Computed values

ScFe₂SiC (Cmcm) / r²SCAN+Gutzwiller / ratio of the Gutzwiller effective mass to the band mass 1.14 / Sommerfeld constant per mole of formula units from the Gutzwiller method 11.3 mJ/(mol K²) / √⟨m_z²⟩ on the most magnetic site (DFT+Gutzwiller) 1.61 μB